With r2SCAN with HSE06 band edges, we obtain for K on Si's site in ZrSiO4 (I41/amd) (in the growth that favours it most, with chemical potentials relative to the elements of -2.85 eV for K and -7.11 eV for Si) (remark: not converged with the cell's size; not checked against measurements) a formation energy with Fermi level at valence band top (charge +3) of 4.82 eV, a formation energy with Fermi level at valence band top (charge +2) of 4.22 eV, a formation energy with Fermi level at valence band top (charge +1) of 5.84 eV, a formation energy with Fermi level at valence band top (charge 0) of 8.06 eV, a formation energy with Fermi level at valence band top (charge -1) of 10.53 eV and a formation energy with Fermi level at valence band top (charge -3) of 16.40 eV.

With PBEsol on HSE06 geometries, we obtain for an aluminum-for-hafnium substitution neighboring a fluorine-for-oxygen substitution in ordered Hf₀.₅Zr₀.₅O₂ (Pc) (polar orthorhombic phase, Hf and Zr in alternate (001) planes, charge -1, spin 1/2, on the O site with 2 Hf and 1 Zr at a mean 2.11 Å, about C1 symmetry, nucleus: Zr with 7 O at 2.07 to 2.26 Å, 3.52 Å from the atom with the most spin) a net spin on the atom (in its Voronoi cell) of 0.036 electrons.

With rev-vdW-DF2, we obtain for the reaction Ir(C2H4)2(Cp)* + O* → Ir(cyclo[CCHCHCHCH])(C2H4)2* + OH* on Ir(111) precovered with 5.0 O per nm² (A = 1.61 nm²) (remark: a lower path, on which other bonds change too, may exist) a C-H distance in the transition state (breaking bond) of 1.38 Å, a H-O distance in the transition state (forming bond) of 1.45 Å, a magnitude of the transition state's imaginary frequency (rigid slab) of 1026 cm-1, a net Bader charge on the adsorbate in the transition state of -0.29 e and a zero-point correction to the forward barrier of -0.16 eV.

With r2SCAN meta-GGA, we obtain for an O atom (bonded to 4 Zn; 3.14 Å from the defect) at an O vacancy holding one H (charge +1; as H on metal; the missing O was bonded to 2 Ga and 1 Zn; nearest metals Ga at 1.8 Å, Zn at 2.1 Å, Ga at 2.8 Å, Zn at 2.9 Å and Ga at 3.2 Å) in Ga-Zn-O in the amorphous phase (Ga:Zn at. ratio 1:1) (remark: such values missed their lab check; a learned potential made the glass) a quadrupole coupling C_Q of ¹⁷O of -3.64 MHz and a field-gradient asymmetry η of 0.59.

With HSE06 ΔSCF on r2SCAN geometries, we obtain for an O atom (of a hydroxyl; neighbours Ga at 2.03 Å (which has 5 O), Ga at 2.03 Å (5 O), In at 2.15 Å (6 O); H at 0.971 Å; 0.97 Å from the defect) at an O vacancy holding two H (charge +2; as one H on metal and a hydroxyl; the missing O was bonded to 2 In and 1 Ga; nearest metals Ga at 1.9 Å, In at 2.7 Å, Ga at 3.0 Å, Ga at 3.2 Å and In at 3.4 Å) in In-Ga-O in the amorphous phase (In:Ga at. ratio 1:2) (remark: a learned potential made the glass; without the cell's charged background, about 0.2 eV higher per unit of positive charge) a core-level O 1s binding-energy shift (relative to its element's mean in the defect-free film) of 1.59 eV.

With RPBE on rescaled r2SCAN geometries, we obtain for a free-standing 1.78 nm thick (10-11) film of Ti (P63/mmc) (16 atomic layers, both faces Ti-terminated and cut 0.37 Å above the next layer, 300 K, current along [11-2-3]) (remark: not checked against measurements; functionals differ widely on its moments) a ballistic conductance per width of 8.28 G₀/nm, a ballistic conductance per cross-sectional area of 0.356 ×10¹⁵ S/m², a ratio to the bulk's ballistic conductance per area of 0.531, a ratio to the bulk's conductivity (at the same constant relaxation time) of 0.319 and a share of the ballistic conductance in the majority spin channel of 49 %.

Calculations on the removal of one surface atom as H2O(g) on hydroxylated, reconstructed tetragonal SrTiO₃(001) with a SrO termination, twofold Sr-bridging OH and lattice OH, after adsorbing 3.3 HF per nm² (cell area 1.21 nm²) with HSE06//r2SCAN+rVV10 (remark: not checked against measurements; an upper bound) yield a removal energy (at the easiest site found, with any ligands taken from the surface) of 0.85 eV.

Calculations on potassium diffusion via vacancies in Ni₂Al₃ (P-3m1) (substitutional on the Ni site, paired with V_Ni) with PBEsol on r2SCAN geometries (remark: the same calculation in r2SCAN missed its lab check; an upper bound) yield an activation energy of diffusion at a fixed vacancy concentration of 0.55 eV.

With RPBE//rev-vdW-DF2, we obtain for the reaction Rh(acac)3(g) + SiHCl3(g) + 5/2 H2(g) → RhSi(s) + 3 CH3CCH(g) + 3 CH2CO(g) + 3 HCl(g) + 3 H2O(g) (acac: acetylacetonate) (remark: this method missed its lab check, putting depositions too far uphill) an electronic reaction energy of 7.66 eV, a reaction free energy with each gas at 1 bar (200 °C) of 0.90 eV, a reaction free energy with each gas at 1 bar (300 °C) of -0.40 eV and a reaction free energy with each gas at 1 bar (400 °C) of -1.69 eV.

Calculations on a calcium-for-gallium substitution neighboring a gallium vacancy in β-Ga₂O₃ (charge -1, spin 1/2, on the Ga site with 4 O at a mean 1.84 Å and the Ga site with 6 O at a mean 2.00 Å, about C1 symmetry, nucleus: Ca with 7 O at 2.16 to 2.83 Å, part of the defect, 2.37 Å from the atom with the most spin) with PBEsol on HSE06 geometries (remark: the isotropic part lacks core polarization) yield an isotropic ⁴³Ca hyperfine coupling a of 1.07 MHz and an axial ⁴³Ca hyperfine coupling b (A∥ = a + 2b) of -0.19 MHz.

Calculations on the antiparallel MgCl₂ (top)/PtSe₂ (bottom) bilayer during a lateral shift from AbC AcB to AbC BaC stacking (anion positions in capital letters, lowest plane first, strained to remove the lattice mismatch) with r2SCAN+rVV10 (remark: not checked against measurements) yield a lattice constant of 3.661 Å, a biaxial strain of the PtSe2 layer of -0.70 %, a biaxial strain of the MgCl2 layer of 1.35 %, a change in the electrostatic potential step (vacuum above minus below) of -25.7 mV, a switchable 2D polarization (half the magnitude of the change in the vertical dipole per area) of 0.114 pC/m and an interlayer binding energy (in AbC BaC stacking) of 13.08 meV/Å².

With r2SCAN+rVV10, we obtain for the band of the rock of CH3 bonded to Si (mixed with the antisymmetric Si-C stretch of CH3 bonded to Si; the 3rd highest in wavenumber of 3 such; one mode per cell) at the reacting site before the step O-SiMe3* + WF6 → O-WF5* + SiMe3F (earlier: SiMe3(NMe2) binds at O-H and loses NMe2 as HNMe2) on hydroxylated α-cristobalite SiO₂(101) (single silanols, 4.9 OH/nm²) (simulation cell of 1.6 nm²) a share of the named motion in the band of 46 %.

With r2SCAN on r2SCAN+rVV10 geometries, we obtain for the adsorbed product of the step O-H* + O-Ti(C5Me5)(OMe)2* → (O)2Ti(C5Me5)(OMe)* + MeOH (earlier: Ti(C5Me5)(OMe)3 binds at O-H and loses OMe as MeOH) on hydroxylated (001) surface of anatase TiO₂ with 4.7 terminal OH groups per nm² (coverage 0.78 × 10¹⁴ cm⁻²) (remark: the real surface's full reconstruction is left out; the product may have lower forms) a shift of the vacuum level by the adsorbate (relative to the adsorbate-free surface) of -1.06 eV.

With r2SCAN+rVV10, we obtain for the reaction Sc* + pyridine(g) → Sc(py)* (py = pyridine) at a top Sc atom (originally bonded to 6 F) on ScF3(100) at its sixfold site (1.62 nm² cell) (remark: not checked against measurements; a state may be metastable) a reaction energy of the ligand's uptake of -1.46 eV.

Calculations on the etch step (*Ge)2GeF2 + HCl(g) → (*Ge)GeClF2 + *GeH (HCl breaking the Ge-Ge back bond; once the site has reacted with 1 F2) on Ge(111) with one F bonded to every outermost Ge atom (cell area 1.25 nm²) with RPBE//r2SCAN+rVV10 (remark: not checked against measurements; an adsorbed atom starts beneath the surface) yield an adsorption energy before reaction (negative if bound) of 0.19 eV and a reaction energy (from the separated reactants to the product, at the best site found) of 0.30 eV.

With PBEsol ΔSCF on r2SCAN geometries, we obtain for a molybdenum-for-indium substitution neighboring the oxygen self-interstitial in bixbyite In₂O₃ (charge +3, on the In site with 6 O at 2.13 to 2.23 Å, atom: Mo with 7 O at 1.84 to 2.10 Å, part of the defect) (remark: such values missed their lab check, which had only other elements; less sure, as charge may have moved towards the hole) a core-level Mo 3d binding-energy shift (relative to Mo on In's site at charge +3) of 0.06 eV.

Calculations on the reaction Al(C2H5)(Cp)* → Al(Cp)* + C2H5* on Al/Ru-terminated RuAl(110) with RPBE//rev-vdW-DF2 (remark: this method puts whole depositions too far uphill; an adsorbate's ring lies on the surface, and has nearly left its metal) yield a reaction energy (each species adsorbed separately) of 0.55 eV.

Calculations on a fluorine-for-oxygen substitution neighboring fluorine at an interstitial site in baddeleyite (ZrO₂) (defect charge -1, S = 1/2, O position (3 × Zr, d_avg = 2.09 Å), ~C1 point symmetry) with PBEsol on HSE06 geometries yield a net spin on all the F atoms of 0.03 electrons, a net spin on all the O atoms of 0.26 electrons and a net spin on all the Zr atoms of 0.71 electrons.

With rev-vdW-DF2, we obtain for CH3C(CH2)(CH3)NH2 adsorbed on Pt(111) a shortest bond from adsorbate C to surface Pt of 2.08 Å, a shortest bond from adsorbate N to surface Pt of 2.12 Å, a longest C-C bond length within the adsorbate of 1.54 Å and a C-N bond length within the adsorbate of 1.51 Å.

With r2SCAN meta-GGA, we obtain for Nb migration by the vacancy mechanism in V2AlC (P63/mmc) (on Al's site, paired with a vacancy of Al) a magnetic moment of Nb (in the lowest state) of 0 μB, a relaxation volume (in the lowest state) of 2.8 Å³, a shortest Nb-V distance (in the lowest state) of 2.74 Å and a shortest Nb-Al distance (in the lowest state) of 2.88 Å.

With HSE06 on r2SCAN geometries, we obtain for an In atom (bonded to 6 O; 3.71 Å from the defect) at an O vacancy holding one H (charge -1; as H on metal; the missing O was bonded to 2 In and 2 Ga; nearest metals In at 1.6 Å, In at 2.0 Å, Ga at 2.2 Å, Ga at 3.0 Å and Ga at 3.3 Å) in In-Ga-O in the amorphous phase (In:Ga at. ratio 2:1) (remark: such values missed their lab check, which had only other elements; a learned potential made the glass; it may ionize in a larger cell; metals trap two of the electrons, and in HSE06 such forms are almost never as stable as charge +1; includes a lasting rearrangement of the glass) a quadrupole coupling C_Q of ¹¹⁵In of 135 MHz.

Calculations on gaseous MgCp(SiH3) (name: (cyclopentadienyl)(silyl)magnesium) with ωB97M-V//ωB97X-D3(BJ) yield a Mg 3s share of the extra electron's orbital in the relaxed anion of 49 %, a Si 3p share of the extra electron's orbital in the relaxed anion of 9 %, a Si 3s share of the extra electron's orbital in the relaxed anion of 7 %, a share of the extra electron's orbital in the relaxed anion that lies outside the free atoms' occupied shells of 29 % and a root-mean-square radius of the extra electron's orbital in the relaxed anion of 3.0 Å.

Calculations on a tantalum-for-aluminum substitution in corundum (Al₂O₃) (spin state with total moment 2 μB for defect charge 0 and 3 μB for defect charge -1) with r2SCAN meta-GGA (remark: such values missed their lab check) yield an emission width at 0 K (hole capture at charge -1) of 0.73 eV.

With DFT (PBEsol), we obtain for Cu diffusion along the coincidence interface of Ru(0001) with N-terminated TiN(111) (matched at 16:13 surface cells, rotated by 13.9°, TiN strained by 0.3% and 0.3%) (remark: the same calculation in r2SCAN missed its lab check; an idealized interface; not relaxed in its magnetic state) a migration barrier of the pair of substitutional Cu and a vacancy on Ru sites (along [2-1-10]) of 2.48 eV and a migration barrier of the pair of substitutional Cu and a vacancy on Ru sites (along [01-10]) of 2.48 eV.

With B3LYP-D4/C-PCM, we obtain for the second transition state of water attack on the SiCN model cluster SiF₃-NHCH₃ in aqueous solution (Si–N cleavage pathway) (3 further explicit waters, in pure water, associative path; at this point: H transfer) (remark: a structure keeps a stray imaginary mode) a Si-N distance (bond to the leaving group) of 1.736 Å and a magnitude of the imaginary frequency of 346 cm-1.

With rev-vdW-DF2, we obtain for the band of the rock of CH3 bonded to Si (the highest in wavenumber of 3 such; 3 modes per cell) at the reacting site after the step SiMe3(NMe2) → SiMe3* + NMe2* on Ru(0001), with a quarter layer of O in hcp hollows (2×2) (simulation cell of 1.0 nm²) (remark: not checked against measurements; the product may have lower forms) an infrared intensity (per cell, field normal to the surface) of 70 km/mol.

Calculations on the etch step (*Si)2SiCl2 + HCl(g) → (*Si)SiCl3 + *SiH (HCl breaking the Si-Si back bond; once the site has reacted with 1 Cl2) on (100) surface of Si₀.₅Ge₀.₅ in the 2×1 reconstruction with one Cl at each end of every dimer (silicon atom with starting bonds of 2.04 and 2.06 Å to chlorine and 2.33 and 2.33 Å to silicon, losing the 2.33 Å bond, 1.22 nm² simulation cell) with r2SCAN+rVV10 (remark: includes the strain of a crowded layer; one random arrangement of the alloy) yield a length of the new Si-Cl bond in the product of 2.04 Å and a length of the new Si-H bond in the product of 1.48 Å.

With LAK on r2SCAN geometries, we obtain for an O atom (bonded to 3 Ga; 2.32 Å from the defect) at interstitial H (charge -1; as H on metal; nearest metals Ga at 1.6 Å, Ga at 1.8 Å, Zn at 2.8 Å, Ga at 3.1 Å and In at 3.2 Å) in amorphous mixed oxide of indium, gallium and zinc in the atomic proportions 1:4:1 (remark: such values missed their lab check; a learned potential made the glass; usually not the lowest form at this charge) a quadrupole coupling C_Q of ¹⁷O of 5.74 MHz.

Calculations on calcium diffusion via vacancies in W₂C (P-31m) (substitutional on the W site, paired with V_W) with r2SCAN meta-GGA yield a Bader charge of Ca (in the lowest state) of 1.27 e, a magnetic moment of Ca (in the lowest state) of 0 μB, a relaxation volume (in the lowest state) of -0.5 Å³, a shortest Ca-C distance (in the lowest state) of 2.53 Å and a shortest Ca-W distance (in the lowest state) of 2.77 Å.

Calculations on a free-standing HfO₂ slab (parent phase: monoclinic P21/c, orientation: (111), cation layers: 3) (surface oxygen replaced by fluorine (2 F per O), 4 O exchanged per side per 49 Å²) with r2SCAN+rVV10 (remark: not checked against measurements) yield a change from the bulk in the spacing between cation layers 1 and 2 (counted from the surface, mean of both faces) of 2.9 %.

With r2SCAN meta-GGA, we obtain for an O atom (bonded to 4 Zn; 3.20 Å from the defect) at interstitial H (charge -1; as a hydroxyl; nearest metals Zn at 2.5 Å, Zn at 2.5 Å, Zn at 2.8 Å, Zn at 2.9 Å and Ga at 3.0 Å) in Ga-Zn-O in the amorphous phase (Ga:Zn at. ratio 1:5) (remark: not checked against measurements; a learned potential made the glass; metals trap two of the electrons, and in HSE06 such forms are almost never as stable as charge +1; includes a lasting rearrangement of the glass; without the cell's charged background, about 0.2 eV higher per unit of positive charge; with the core hole its sign may differ) an initial-state O 1s binding-energy shift (relative to its element's mean in the defect-free film) of 0.53 eV and an initial-state O 1s binding-energy shift (relative to the same atom without the defect) of 0.16 eV.

With TASK on r2SCAN+rVV10 geometries, we obtain for a shorted capacitor of tetragonal (P4mm) PbZr0.5Ti0.5O3 (001) between Pt(001) electrodes (16 cation planes thick, ending in (Zr,Ti)O2 below and PbO above, ordered alloy, fcc Pt strained to fit the film, abrupt single-domain model, polarized toward the top interface) (remark: not checked against measurements) an out-of-plane electric field in the film (negative if it opposes the polarization) of -1.0 MV/cm.